DFT results

We ran DFT-r2SCAN on Mn2Cr4Se7S (R3m) and found that its magnetic moment is 1.57 Bohr magnetons per atom.
When K$_{4}$Pd$_{2}$Sn$_{9}$ (I4mm) is calculated with DFT-PBE, the calculated E$_{g}$ is 0.59 eV.
When SrCrHO2 (P4/mmm) is calculated with r2SCAN+U+rVV10, the crystal density is 5.26 g/cc and the energy above the convex hull of competing phases is -83 meV per atom.
We ran DFT-r2SCAN on BaFe$_{4}$S$_{7}$ (P1) and found that its highest magnetic moment on any atom is 3.37 μ_B and its magnetization is 0.00 T.
We ran DFT-PBE on Li$_{2}$AgAs (F-43m) and found that its average volume per atom is 15.9 Å^3/atom.
When YNiPt (P63/mmc) is calculated with DFT-r2SCAN, the highest magnetic moment on any atom is 0.53 μ_B, the magnetization is 0.00 T, the modulus of the electron spin polarization P(E$_{F}$) is 0.0 % and the energy of the lowest non-ferromagnetic order relative to the ferromagnetic state is -4 meV per magnetic atom.
We ran r2SCAN+U on NaCoVSiO$_{6}$ (C2) and found that its average volume per atom is 11.6 Å^3/atom.
When Cs$_{2}$SnS$_{2}$ (C2/m) is calculated with DFT-HSE06, the calculated E$_{g}$ is 2.50 eV.